First-principles data

1. Pt6Ga8Si (platinum gallium silicide) (R-3, #148), (0001)-oriented surface, 10.5 Å thick film: HSE12s electron work function 4.12 eV
2. Ti2Ni (Fd-3m), Hf substituting for Ti (6-fold site), 1 in 16: rev-vdW-DF2 density of states N(E) averaged over approximately E_F ± 0.4 eV 1.438 states/eV per atom